{"compound": "tin adatom on molybdenum (110)", "method": "DFT (PBEsol)", "remark": "the same calculation in r2SCAN+rVV10 missed its lab check on metal adatoms", "adsorption energy from the free atom (negative if bound) [eV]": -4.712}
{"compound": "lone Co adatom on a coherently strained 2 ML Co overlayer on Cu(100)", "method": "RPBE", "remark": "the same calculation in r2SCAN+rVV10 missed its lab check on metal adatoms; the added element's arrangement is assumed", "adsorption energy from the free atom (negative if bound) [eV]": -3.681}